Calculations on a gain peak (mostly the O-H stretch of hydrogen-bonded OH bonded to Si; the higher in wavenumber of 2 such) in the infrared difference spectrum (after less before, reacting groups only, field normal to the surface, 20 cm-1 line width) of the step O-H* + SiMe3(NMe2) → O-SiMe2(NMe2)* + CH4 on amorphous SiO2 with a surface OH density of 4.1 nm⁻² (lateral cell size 1.5 nm²) with r2SCAN+rVV10 (remark: such values missed their lab check in r2SCAN+rVV10; one small patch, and a learned potential made the glass; noisy force constants; the product may have lower forms) yield a harm. freq. of 3421 1/cm.
With PBEsol, we obtain for the band of the rock of SiH2 bonded to C and Ge (mixed with the rock of CH3 bonded to Si; one mode per cell) at the reacting site after the step SiH3CH3(g) → SiH2CH3* + H* (at neighbouring atoms of two dimers in one row (bare Si and bare Ge)) on Si(001)-2×1 surface without adsorbates (lateral cell size 2.4 nm²) (remark: the product may have lower forms) a harm. freq. of 420 1/cm.